Simulation summary

r2SCAN+rVV10//rev-vdW-DF2 gives Ir(EtCp)(chd) adsorbed on Ir(211) (chd: 1,3-cyclohexadiene) (remark: the same calculation in rev-vdW-DF2 missed its lab check on binding energies) a harmonic free energy of adsorption at 10 Pa (200 °C) of -4.23 eV, a harmonic free energy of adsorption at 10 Pa (300 °C) of -3.92 eV and a harmonic free energy of adsorption at 10 Pa (400 °C) of -3.60 eV.

rev-vdW-DF2 predicts that cyclo[CH₂CH₂CH₂CH₂CH₂]* on Al/Ni-terminated NiAl(110) (remark: this method missed its lab check on binding energies) has a harmonic free energy of adsorption at 10 Pa (200 °C) of 0.73 eV, a harmonic free energy of adsorption at 10 Pa (300 °C) of 0.95 eV and a harmonic free energy of adsorption at 10 Pa (400 °C) of 1.17 eV.

RPBE//rev-vdW-DF2 predicts that adsorbed TaI₃ on Al-terminated Al₃Ta(110) (remark: the same calculation in rev-vdW-DF2 missed its lab check on binding energies) has a harmonic free energy of adsorption at 10 Pa (200 °C) of -1.78 eV, a harmonic free energy of adsorption at 10 Pa (300 °C) of -1.48 eV and a harmonic free energy of adsorption at 10 Pa (400 °C) of -1.19 eV.

r2SCAN+rVV10//rev-vdW-DF2 gives adsorbed cyclic CH₂CH₂CH₂CHCH on the Si-terminated RhSi(011) surface (MnP structure type, lattice parameters b < a < c) (remark: the same calculation in rev-vdW-DF2 missed its lab check on binding energies) a harmonic free energy of adsorption at 10 Pa (200 °C) of 0.17 eV, a harmonic free energy of adsorption at 10 Pa (300 °C) of 0.45 eV and a harmonic free energy of adsorption at 10 Pa (400 °C) of 0.73 eV.

rev-vdW-DF2 gives SiH2I2 adsorbed on Ni-terminated δ-Ni2Si(100) (axes b < a < c) (remark: this method missed its lab check on binding energies; an adsorbate has partly split; some starts fell apart, so it may be short-lived) a harmonic free energy of adsorption at 10 Pa (200 °C) of -1.29 eV, a harmonic free energy of adsorption at 10 Pa (300 °C) of -1.02 eV and a harmonic free energy of adsorption at 10 Pa (400 °C) of -0.74 eV.

r2SCAN+rVV10//rev-vdW-DF2 gives SiI3N(CH3)2 adsorbed on Si-terminated tetragonal WSi2(112) (remark: the same calculation in rev-vdW-DF2 missed its lab check on binding energies) a harmonic free energy of adsorption at 10 Pa (200 °C) of 0.29 eV, a harmonic free energy of adsorption at 10 Pa (300 °C) of 0.60 eV and a harmonic free energy of adsorption at 10 Pa (400 °C) of 0.90 eV.

optB88-vdW//rev-vdW-DF2 gives SiF₃N(CH₃)₂(ads) on the mixed Si–Ti termination of C54-TiSi₂(131) (unit cell edges a < b < c) (remark: the same calculation in rev-vdW-DF2 missed its lab check on binding energies) a harmonic free energy of adsorption at 10 Pa (200 °C) of 0.21 eV, a harmonic free energy of adsorption at 10 Pa (300 °C) of 0.48 eV and a harmonic free energy of adsorption at 10 Pa (400 °C) of 0.76 eV.

rev-vdW-DF2 gives N2 adsorbed on Co/Si-terminated CoSi2(110) (remark: this method missed its lab check on binding energies) a harmonic free energy of adsorption at 10 Pa (200 °C) of 0.45 eV, a harmonic free energy of adsorption at 10 Pa (300 °C) of 0.68 eV and a harmonic free energy of adsorption at 10 Pa (400 °C) of 0.90 eV.

RPBE//rev-vdW-DF2 predicts that WOBr₃* on W(110) (remark: the same calculation in rev-vdW-DF2 missed its lab check on binding energies; a bond is so stretched that an adsorbate may be little more than its pieces; some starts fell apart, so it may be short-lived) has a harmonic free energy of adsorption at 10 Pa (200 °C) of -1.85 eV, a harmonic free energy of adsorption at 10 Pa (300 °C) of -1.54 eV and a harmonic free energy of adsorption at 10 Pa (400 °C) of -1.23 eV.

r2SCAN+rVV10//rev-vdW-DF2 predicts that the CH₃CHCH₂ adsorbate on the Al/Co-terminated CoAl(110) facet (remark: the same calculation in rev-vdW-DF2 missed its lab check on binding energies; the slab's lower magnetic state isn't used) has a harmonic free energy of adsorption at 10 Pa (200 °C) of -0.35 eV, a harmonic free energy of adsorption at 10 Pa (300 °C) of -0.08 eV and a harmonic free energy of adsorption at 10 Pa (400 °C) of 0.19 eV.

rev-vdW-DF2 gives Mo(CH₂CHCHCH₂)₃* on Mo(110) (remark: this method missed its lab check on binding energies; some starts fell apart, so it may be short-lived) a harmonic free energy of adsorption at 10 Pa (200 °C) of -5.16 eV, a harmonic free energy of adsorption at 10 Pa (300 °C) of -4.85 eV and a harmonic free energy of adsorption at 10 Pa (400 °C) of -4.55 eV.

r2SCAN+rVV10//rev-vdW-DF2 gives adsorbed SiH₃F on Si-terminated NbSi₂(101̄2) (remark: the same calculation in rev-vdW-DF2 missed its lab check on binding energies; some starts fell apart, so it may be short-lived) a harmonic free energy of adsorption at 10 Pa (200 °C) of 0.13 eV, a harmonic free energy of adsorption at 10 Pa (300 °C) of 0.39 eV and a harmonic free energy of adsorption at 10 Pa (400 °C) of 0.64 eV.

r2SCAN+rVV10//rev-vdW-DF2 predicts that HCl adsorbed on Al/Ir-terminated IrAl(110) (remark: the same calculation in rev-vdW-DF2 missed its lab check on binding energies) has a harmonic free energy of adsorption at 10 Pa (200 °C) of 0.67 eV, a harmonic free energy of adsorption at 10 Pa (300 °C) of 0.87 eV and a harmonic free energy of adsorption at 10 Pa (400 °C) of 1.06 eV.

r2SCAN+rVV10//rev-vdW-DF2 predicts that Ru(Me-amd)2(CO)2 adsorbed on Al-terminated RuAl(100) (Me-amd: N,N'-dimethylacetamidinate) (remark: the same calculation in rev-vdW-DF2 missed its lab check on binding energies) has a harmonic free energy of adsorption at 10 Pa (200 °C) of -0.47 eV, a harmonic free energy of adsorption at 10 Pa (300 °C) of -0.09 eV and a harmonic free energy of adsorption at 10 Pa (400 °C) of 0.28 eV.

optB88-vdW//rev-vdW-DF2 gives Ni(dmap)2 adsorbed on Si-terminated NiSi2(111) (dmap: 1-dimethylamino-2-propoxide) (remark: the same calculation in rev-vdW-DF2 missed its lab check on binding energies) a harmonic free energy of adsorption at 10 Pa (200 °C) of -0.21 eV, a harmonic free energy of adsorption at 10 Pa (300 °C) of 0.08 eV and a harmonic free energy of adsorption at 10 Pa (400 °C) of 0.37 eV.

rev-vdW-DF2 predicts that SiH₄* on Cu(111) (remark: this method missed its lab check on binding energies) has a harmonic free energy of adsorption at 10 Pa (200 °C) of 0.78 eV, a harmonic free energy of adsorption at 10 Pa (300 °C) of 1.00 eV and a harmonic free energy of adsorption at 10 Pa (400 °C) of 1.22 eV.

rev-vdW-DF2 gives CH₂CO* on Co(0001) (remark: this method missed its lab check on binding energies) a harmonic free energy of adsorption at 10 Pa (200 °C) of -0.14 eV, a harmonic free energy of adsorption at 10 Pa (300 °C) of 0.13 eV and a harmonic free energy of adsorption at 10 Pa (400 °C) of 0.39 eV.

RPBE//rev-vdW-DF2 gives Si-terminated hexagonal MoSi₂(101̄1) with adsorbed HCHO (remark: the same calculation in rev-vdW-DF2 missed its lab check on binding energies) a harmonic free energy of adsorption at 10 Pa (200 °C) of -0.03 eV, a harmonic free energy of adsorption at 10 Pa (300 °C) of 0.23 eV and a harmonic free energy of adsorption at 10 Pa (400 °C) of 0.49 eV.

r2SCAN+rVV10//rev-vdW-DF2 gives PtF₂ on the Si-terminated PtSi(011) surface (axes b < a < c) (remark: the same calculation in rev-vdW-DF2 missed its lab check on binding energies; some starts fell apart, so it may be short-lived) a harmonic free energy of adsorption at 10 Pa (200 °C) of -2.43 eV, a harmonic free energy of adsorption at 10 Pa (300 °C) of -2.19 eV and a harmonic free energy of adsorption at 10 Pa (400 °C) of -1.96 eV.

rev-vdW-DF2 predicts that CH4 adsorbed on Mo/N-terminated β-Mo2N(001) (remark: this method missed its lab check on binding energies) has a harmonic free energy of adsorption at 10 Pa (200 °C) of 0.68 eV, a harmonic free energy of adsorption at 10 Pa (300 °C) of 0.85 eV and a harmonic free energy of adsorption at 10 Pa (400 °C) of 1.02 eV.

rev-vdW-DF2 gives HF* on Rh(211) (remark: this method missed its lab check on binding energies) a harmonic free energy of adsorption at 10 Pa (200 °C) of 0.61 eV, a harmonic free energy of adsorption at 10 Pa (300 °C) of 0.81 eV and a harmonic free energy of adsorption at 10 Pa (400 °C) of 1.00 eV.

optB88-vdW//rev-vdW-DF2 gives SiH₃N(CH₃)₂ adsorbed on the Si-terminated HfSi(210) surface (b < c < a) (remark: the same calculation in rev-vdW-DF2 missed its lab check on binding energies) a harmonic free energy of adsorption at 10 Pa (200 °C) of -0.32 eV, a harmonic free energy of adsorption at 10 Pa (300 °C) of -0.02 eV and a harmonic free energy of adsorption at 10 Pa (400 °C) of 0.27 eV.

optB88-vdW//rev-vdW-DF2 gives C2H6 adsorbed on Al-terminated Al3Ti(110) (remark: the same calculation in rev-vdW-DF2 missed its lab check on binding energies) a harmonic free energy of adsorption at 10 Pa (200 °C) of 0.68 eV, a harmonic free energy of adsorption at 10 Pa (300 °C) of 0.86 eV and a harmonic free energy of adsorption at 10 Pa (400 °C) of 1.04 eV.

optB88-vdW//rev-vdW-DF2 gives Co(Me-amd)2 adsorbed on Co/Si-terminated CoSi(100) (Me-amd: N,N'-dimethylacetamidinate) (remark: the same calculation in rev-vdW-DF2 missed its lab check on binding energies) a harmonic free energy of adsorption at 10 Pa (200 °C) of -2.92 eV, a harmonic free energy of adsorption at 10 Pa (300 °C) of -2.53 eV and a harmonic free energy of adsorption at 10 Pa (400 °C) of -2.13 eV.

RPBE//rev-vdW-DF2 predicts that CH3 adsorbed on Si-terminated IrSi(011) (axes b < a < c) (remark: the same calculation in rev-vdW-DF2 missed its lab check on binding energies) has a harmonic free energy of adsorption at 10 Pa (200 °C) of -1.07 eV, a harmonic free energy of adsorption at 10 Pa (300 °C) of -0.84 eV and a harmonic free energy of adsorption at 10 Pa (400 °C) of -0.60 eV.

RPBE//rev-vdW-DF2 predicts that TiBr₃ adsorbed on the Si-terminated TiSi(210) surface (b < c < a) (remark: the same calculation in rev-vdW-DF2 missed its lab check on binding energies) has a harmonic free energy of adsorption at 10 Pa (200 °C) of -0.44 eV, a harmonic free energy of adsorption at 10 Pa (300 °C) of -0.16 eV and a harmonic free energy of adsorption at 10 Pa (400 °C) of 0.12 eV.

optB88-vdW//rev-vdW-DF2 predicts that Hdmpd adsorbed on Ru(10-11) (Hdmpd: 2,4-dimethyl-1,3-pentadiene) (remark: the same calculation in rev-vdW-DF2 missed its lab check on binding energies) has a harmonic free energy of adsorption at 10 Pa (200 °C) of -1.23 eV, a harmonic free energy of adsorption at 10 Pa (300 °C) of -0.92 eV and a harmonic free energy of adsorption at 10 Pa (400 °C) of -0.61 eV.

r2SCAN+rVV10//rev-vdW-DF2 predicts that HI adsorbed at the Ru/Si-terminated (110) face of CsCl-type RuSi (remark: the same calculation in rev-vdW-DF2 missed its lab check on binding energies) has a harmonic free energy of adsorption at 10 Pa (200 °C) of 0.42 eV, a harmonic free energy of adsorption at 10 Pa (300 °C) of 0.63 eV and a harmonic free energy of adsorption at 10 Pa (400 °C) of 0.85 eV.

r2SCAN+rVV10//rev-vdW-DF2 predicts that adsorbed AlF₂I on the Al-terminated γ-TiAl(110) surface (remark: the same calculation in rev-vdW-DF2 missed its lab check on binding energies; the slab's lower magnetic state isn't used) has a harmonic free energy of adsorption at 10 Pa (200 °C) of -1.18 eV, a harmonic free energy of adsorption at 10 Pa (300 °C) of -0.90 eV and a harmonic free energy of adsorption at 10 Pa (400 °C) of -0.63 eV.

optB88-vdW//rev-vdW-DF2 gives Al(CH3)2Cp adsorbed on Al/Sc-terminated Al3Sc(111) (remark: the same calculation in rev-vdW-DF2 missed its lab check on binding energies) a harmonic free energy of adsorption at 10 Pa (200 °C) of -0.01 eV, a harmonic free energy of adsorption at 10 Pa (300 °C) of 0.28 eV and a harmonic free energy of adsorption at 10 Pa (400 °C) of 0.57 eV.

optB88-vdW//rev-vdW-DF2 predicts that Rh(CH2CHCH2)3 adsorbed on Al/Rh-terminated RhAl(110) (remark: the same calculation in rev-vdW-DF2 missed its lab check on binding energies) has a harmonic free energy of adsorption at 10 Pa (200 °C) of 0.51 eV, a harmonic free energy of adsorption at 10 Pa (300 °C) of 0.78 eV and a harmonic free energy of adsorption at 10 Pa (400 °C) of 1.05 eV.

optB88-vdW//rev-vdW-DF2 predicts that cyclo[CH(CH3)CH2CH2CH2CH2] adsorbed on Sc/Si-terminated ScSi(010) (axes c < a < b) (remark: the same calculation in rev-vdW-DF2 missed its lab check on binding energies) has a harmonic free energy of adsorption at 10 Pa (200 °C) of 0.56 eV, a harmonic free energy of adsorption at 10 Pa (300 °C) of 0.82 eV and a harmonic free energy of adsorption at 10 Pa (400 °C) of 1.08 eV.